Calculated properties

Within r2SCAN, quasi-harmonic to first order, monoclinic F2 O11 Te4 [C2, monoclinic] is found to have a mean linear thermal expansion at 300 K by r2SCAN of 7.4 10⁻⁶/K, a mean linear thermal expansion from 300 to 1000 K by r2SCAN of 9.3 10⁻⁶/K, a mean Grüneisen parameter at 300 K by r2SCAN of 0.91 and a thermal pressure coefficient at 300 K by r2SCAN of 2.37 MPa/K. SnAs2O7 [C2] was studied in r2SCAN, quasi-harmonic to first order, where its mean linear thermal expansion at 300 K by r2SCAN equals 3.2 10⁻⁶/K, its mean linear thermal expansion from 300 to 1000 K by r2SCAN equals 4.5 10⁻⁶/K, its mean Grüneisen parameter at 300 K by r2SCAN equals 0.38 and its thermal pressure coefficient at 300 K by r2SCAN equals 0.84 MPa/K. Within r2SCAN, quasi-harmonic to first order, Pr2CoAlO6 [R-3] is found to have a mean linear thermal expansion at 300 K by r2SCAN of 7.6 10⁻⁶/K, a mean linear thermal expansion from 300 to 1000 K by r2SCAN of 9.1 10⁻⁶/K, a mean Grüneisen parameter at 300 K by r2SCAN of 1.58 and a thermal pressure coefficient at 300 K by r2SCAN of 4.57 MPa/K.